Simulation summary

Within DD-PBE0 on HSE06 geometries, a vanadium interstitial in zinc blende Si₀.₅Ge₀.₅ (an ordered alloy, charge +1, spin 2, about Td symmetry, nucleus: Ge with 4 Si at 2.38 to 2.40 Å, 4.89 Å from the atom with the most spin, mean of 4 alike) (remark: the ground state is unsure; a mean over unlike nuclei or directions) is found to have a Voronoi spin population of the atom of 0.017 electrons.
gaseous Sc(NH2)(OEt)2⁻ (doublet, anion of: amidodiethoxoscandium) was studied in ωB97X-D3(BJ), where its ZPVE equals 4.421 eV.
A Hf substitutional on Si in CoSi₂ (cobalt disilicide) [#225] (chemical-potential range limited by precipitation of the pure elements or by vacancies forming spontaneously, without other compounds as competing phases) was studied in PBEsol on r2SCAN geometries (remark: not checked against measurements), where its defect formation energy of dissolved Hf, Co-rich chemical potentials, bulk Hf reference equals -0.07 eV and its defect formation energy of dissolved Hf, Si-rich chemical potentials, bulk Hf reference equals 0.80 eV.
a single Sn adatom on Au(111) was studied in transition-state theory on RPBE with r2SCAN+rVV10's prefactor (remark: the same calculation in r2SCAN+rVV10 missed its lab check on barriers; the prefactor is assumed, and may be tenfold off), where its exchange rate per path with a surface atom at 25 °C equals 740000 s⁻¹, its exchange rate per path with a surface atom at 100 °C equals 1.4e+07 s⁻¹, its exchange rate per path with a surface atom at 250 °C equals 4.1e+08 s⁻¹ and its exchange rate per path with a surface atom at 400 °C equals 2.6e+09 s⁻¹.
A Zr substitutional on Y paired with a F substitutional on O in cubic yttrium oxide (charge -1, spin 1/2, on the Y site with 6 O at a mean 2.28 Å, about C1 symmetry, nucleus: F with 3 Y at 2.27 to 2.38 Å, part of the defect, 2.31 Å from the atom with the most spin) was studied in HSE06, where its Voronoi spin population of the atom equals 0.004 electrons and its l = 1 component of the spin population in the atom's PAW sphere equals 0.001 electrons.
A Si substitutional on Hf paired with a Mg substitutional on Hf in ordered Hf₀.₅Zr₀.₅O₂ [#7] (C1-symmetric defect in the -2 charge state, polar orthorhombic host with alternating hafnium and zirconium (001) planes) was studied in RPBE at r2SCAN's lattice, where its mean separation of the defect's silicon atom from 3 neighbouring oxygen atoms equals 1.642 Å.
Within r2SCAN+rVV10, a 2-atom Ti cluster on hydroxylated monoclinic HfO2(-111), with 2.3 terminal OH and 2.3 bridging OH per nm² (lowest form found, including any reaction with the surface) (remark: this method missed its lab check; it reacts with the surface, and a lower structure may well be missing) is found to have an energy per atom relative to the bulk metal of 1.74 eV and an Eb = (E_slab + n E_atom − E_cluster/slab)/n of 3.14 eV.
H transfer to the surface (Si₃H₈* → SiH₃SiH₂SiH₂* + H*) on the Si-terminated TaSi₂(101̄2) slab with a preadsorbed F layer of 15.7 atoms nm⁻² (supercell area of 1.53 nm²) was studied in optB88-vdW//rev-vdW-DF2 (remark: the same calculation in rev-vdW-DF2 missed its lab check on clean surfaces' barriers; the layer has a lower arrangement that the search missed; the surface itself rearranges; counts from the reactant's rearranged layer; the search may have missed a lower arrangement of the layer; may include a further rebuilding of the surface), where its TS energy vs. gas-phase reactant equals 0.16 eV.
Within optB88-vdW on rev-vdW-DF2 geometries, an ordered monolayer of the phosphonic acid C18H39O3P (R-PO(OH)2 → RPO3H* + ½ H2, R = octadecyl) on bare (100) surface of ZrN (grafting density 4.77 molecules/nm², 1 per simulation cell) (remark: not checked against measurements) is found to have a ΔE_rxn per molecule (vs uncoated surface + gas, negative if favourable) of -6.11 eV.
Within r²SCAN, interstitial O near the HfSiO₄/Si(001) interface (0.5 Å inside the Si at interface 2, the lower (001) face against HfSiO₄, bonds to 3 Si in the +2 charge state and to 2 Si in the -2 charge state) (remark: one site in one model; a metastable level in HSE06; its rebonding leaves an atom further out short of a bond; the same calculation in HSE06 missed its lab check) is found to have a -1/-2 trap level above the silicon valence band edge of 0.76 eV.
Within RPBE//r2SCAN+rVV10, the reaction Ta(NMe2)5 → Ta(NMe2)4* + NMe2* (dissociative adsorption) on pristine α-quartz SiO₂(0001) reconstructed to close the surface with siloxane bridges (cell area 1.44 nm²) (remark: r2SCAN+rVV10 missed its lab check on barriers; another bond may react more easily; may be largely strain) is found to have a reverse barrier of 0.42 eV.
A Ga atom (bonded to 5 O; 3.36 Å from the defect) at interstitial H (charge -1; as H on metal; nearest metals Ga at 1.6 Å, Ga at 2.2 Å, Ga at 2.6 Å, In at 2.8 Å and Ga at 3.1 Å) in amorphous oxide of In and Ga in the atomic ratio 1:2 was studied in HSE06 on r2SCAN geometries (remark: such values missed their lab check; a learned potential made the glass; usually not the lowest form at this charge), where its ⁷¹Ga QCC (C_Q) equals 21.5 MHz.